Computed values

Compound	Functional	Remark	Result
β-AlGaO3/β-AlIn0.25Ga0.75O3 on β-AlGaO3(010)	a dielectric-dependent hybrid + SOC	this method failed a lab check: barrier for holes	valence-band offset (β-AlGaO3 minus β-AlIn0.25Ga0.75O3) 0.061 eV
β-AlGaO3/β-Al0.5Ga1.5O3 on β-Al0.25Ga1.75O3(−201)	a dielectric-dependent hybrid + SOC	this method failed a lab check: barrier for holes	valence-band offset (β-AlGaO3 minus β-Al0.5Ga1.5O3) -0.157 eV
interface of β-Al0.5In0.25Ga1.25O3 with β-Ga2O3 on a (−201) β-Ga2O3 substrate	a dielectric-dependent hybrid + SOC	this method failed a lab check: barrier for holes	valence-band offset (β-Al0.5In0.25Ga1.25O3 minus β-Ga2O3) 0.148 eV
interface of β-(In0.125Ga0.875)2O3 with β-AlIn0.25Ga0.75O3 on a (010) β-AlIn0.25Ga0.75O3 substrate	a dielectric-dependent hybrid + SOC	this method failed a lab check: barrier for holes	valence-band offset (β-(In0.125Ga0.875)2O3 minus β-AlIn0.25Ga0.75O3) 0.049 eV
interface of indium arsenide with ZnSeTe (93.75% Te) on a (110) InAs substrate	HSE06 + SOC	-	valence-band offset (InAs minus ZnSe0.0625Te0.9375) 0.144 eV; calculated band gap Eg of InAs 0.300 eV; calculated band gap Eg of ZnSe0.0625Te0.9375 1.873 eV
interface of BaZr0.5Sn0.5O3 with lanthanum yttrium oxide on a (001) LaInO3 substrate	a dielectric-dependent hybrid + SOC	-	valence-band offset (BaZr0.5Sn0.5O3 minus LaYO3) -0.607 eV; calculated band gap Eg of BaZr0.5Sn0.5O3 6.595 eV; calculated band gap Eg of LaYO3 6.848 eV
interface of potassium niobate with lanthanum scandate on a (001) KNbO3 substrate	a dielectric-dependent hybrid + SOC	-	valence-band offset (KNbO3 minus LaScO3) 0.103 eV; calculated band gap Eg of KNbO3 2.889 eV; calculated band gap Eg of LaScO3 6.197 eV
interface of SrHf0.5Ti0.5O3 with potassium tantalate on a (001) SrHf0.5Ti0.5O3 substrate	a dielectric-dependent hybrid + SOC	-	valence-band offset (SrHf0.5Ti0.5O3 minus KTaO3) -0.134 eV; calculated band gap Eg of SrHf0.5Ti0.5O3 4.728 eV; calculated band gap Eg of KTaO3 3.755 eV